DFT results

ordered Hf₀.₅Zr₀.₅Cr₂ in F-43m, #216; PBEsol; mean density of states in a window of roughly ±0.4 eV centred on E_F: 0.790 states/eV per atom
Ruddlesden–Popper Sr₃Ti₂O₇, Cd_Ti center, 1 out of 8; r2SCAN; cell length a: 3.932 Å; c lattice constant: 20.42 Å; average bond length at the dopant site (6 nearest neighbors): 2.095 Å; ΔV_atom/V_atom: 1.934 %
CuGa2PSeS in C2221; r2SCAN; atomic volume: 20.2 Å³/atom
In₃PAsSb in P-4m2, #115, neutral P_As center, 24-atom supercell, referenced to the pure elements; r2SCAN; defect formation energy: 0.10 eV